Computed values

DFT-r2SCAN predicts that GaZn$_2$Fe$_6$ (C2/m) has a DOS at the Fermi level of 0.50 per eV per atom. DFT-r2SCAN gives Cu3P (P-3m1) a DOS at the Fermi level of 0.11 per eV per atom. DFT-r2SCAN predicts that Au$_8$Ca$_3$Sb (R3m) has a DOS at the Fermi level of 0.33 per eV per atom. r2SCAN+U predicts that MnSr$_2$O$_3$Cl (P4/nmm) has a DOS at the Fermi level of 0.12 per eV per atom. DFT-r2SCAN predicts that Cu$_4$Pd$_2$Sr$_3$ (C2/m) has a DOS at the Fermi level of 0.37 per eV per atom. DFT-r2SCAN gives Mg$_2$Ca$_4$Sr (Cmmm) a DOS at the Fermi level of 1.14 per eV per atom. DFT-r2SCAN predicts that Ga$_2$Zn$_3$La (C2/m) has a DOS at the Fermi level of 0.22 per eV per atom. DFT-r2SCAN predicts that MgCa$_{12}$Sr$_3$ (P4/mmm) has a DOS at the Fermi level of 1.24 per eV per atom.